Crystal, System, Theory, Remark, Result
amorphous InGaZnO4 generated with a cooling rate of 270 K/ps, "O atom (neighbours Ga at 1.90 Å (which has 5 O), Ga at 2.00 Å (5 O), In at 2.16 Å (4 O); 3.54 Å from the defect) at an O vacancy with one H 3.7 Å away (charge 0; as H on metal; the missing O was bonded to 2 In and 1 Ga; the metals nearest to the vacant site are In at 2.0 Å, Zn at 2.2 Å, Zn at 2.6 Å, Zn at 2.7 Å and Ga at 2.9 Å)", HSE06 on r2SCAN geometries, a learned potential made the glass; it may ionize in a larger cell, net s spin on the atom (in its PAW sphere) 0.008 electrons; net p spin on the atom (in its PAW sphere) 0.054 electrons
Ga-Zn-O in the amorphous phase (Ga:Zn at. ratio 1:2), "Ga atom (neighbours O at 1.83, 1.83, 1.87 and 1.89 Å; nearest metal Ga at 2.93 Å; 4.3 Å from the defect) at an O vacancy with one H 2.9 Å away (charge 0; as H on metal; the missing O was bonded to 1 Ga and 3 Zn; the metals nearest to the vacant site are Zn at 1.7 Å, Zn at 1.9 Å, Ga at 3.4 Å, Zn at 3.4 Å and Ga at 3.6 Å)", LAK on r2SCAN geometries, a learned potential made the glass; this form is never the stable one in HSE06, net s spin on the atom (in its PAW sphere) 0.001 electrons; net p spin on the atom (in its PAW sphere) 0.000 electrons; net d spin on the atom (in its PAW sphere) 0.000 electrons
Ga-Zn-O in the amorphous phase (Ga:Zn at. ratio 5:1), "O atom (neighbours Ga at 1.87 Å (which has 4 O), Ga at 1.95 Å (5 O), Ga at 2.00 Å (4 O); 1.79 Å from the defect) at an O vacancy with one H 2.9 Å away (charge 0; as H on metal; the missing O was bonded to 3 Ga; the metals nearest to the vacant site are Ga at 1.7 Å, Ga at 1.8 Å, Ga at 2.2 Å, Ga at 3.4 Å and Ga at 3.4 Å)", r²SCAN, a learned potential made the glass; this form is never the stable one in HSE06, net s spin on the atom (in its PAW sphere) 0.008 electrons; net p spin on the atom (in its PAW sphere) 0.066 electrons
a-InGaZnO (In:Ga:Zn = 1:4:1), "O atom (neighbours Ga at 1.84 Å (which has 4 O), Ga at 1.89 Å (4 O), Ga at 1.94 Å (4 O); 2.73 Å from the defect) at an O vacancy (charge +1; the missing O was bonded to 2 Ga and 1 Zn; nearest metals Ga at 1.7 Å, Zn at 1.7 Å, Ga at 2.9 Å, Ga at 3.1 Å and Ga at 3.3 Å)", r²SCAN, a learned potential made the glass; this form is never the stable one in HSE06, net s spin on the atom (in its PAW sphere) 0.007 electrons; net p spin on the atom (in its PAW sphere) 0.040 electrons
a-InGaZnO (In:Ga:Zn = 1:3:6), "O atom (neighbours Zn at 2.00 Å (which has 4 O), Zn at 2.04 Å (5 O), In at 2.28 Å (5 O), Zn at 2.37 Å (4 O), In at 2.53 Å (5 O); 2.25 Å from the defect) at an O vacancy with one H 2.8 Å away (charge 0; as H on metal; the missing O was bonded to 2 In, 1 Ga and 1 Zn; the metals nearest to the vacant site are In at 1.2 Å, Zn at 1.9 Å, Ga at 2.5 Å, In at 3.2 Å and Zn at 3.4 Å)", r²SCAN, a learned potential made the glass; it may ionize in a larger cell; this form is never the stable one in HSE06, net s spin on the atom (in its PAW sphere) 0.013 electrons; net p spin on the atom (in its PAW sphere) 0.066 electrons
Ga2O3 (amorphous), "O atom (neighbours Ga at 1.87 Å (which has 4 O), Ga at 1.88 Å (4 O), Ga at 1.89 Å (3 O); 3.6 Å from the defect) at an O vacancy holding one H (charge 0; as H on metal; the missing O was bonded to 3 Ga; nearest metals Ga at 1.9 Å, Ga at 2.1 Å, Ga at 2.3 Å, Ga at 3.1 Å and Ga at 3.1 Å)", LAK on r2SCAN geometries, a learned potential made the glass; this form is never the stable one in HSE06, net s spin on the atom (in its PAW sphere) 0.010 electrons; net p spin on the atom (in its PAW sphere) 0.046 electrons
a-InGaZnO (In:Ga:Zn = 5:1:6), "In atom (neighbours O at 2.04, 2.11 and 2.11 Å; nearest metal Zn at 2.97 Å; 1.75 Å from the defect) with the most spin in its sphere at an O vacancy holding one H (charge 0; as H on metal; the missing O was bonded to 2 In and 2 Zn; nearest metals In at 1.7 Å, In at 2.1 Å, Zn at 2.5 Å, Zn at 2.7 Å and Zn at 2.9 Å)", HSE06 on r2SCAN geometries, a learned potential made the glass; it may ionize in a larger cell; this form is never the stable one in HSE06, net s spin on the atom (in its PAW sphere) 0.161 electrons; net p spin on the atom (in its PAW sphere) 0.097 electrons; net d spin on the atom (in its PAW sphere) 0.003 electrons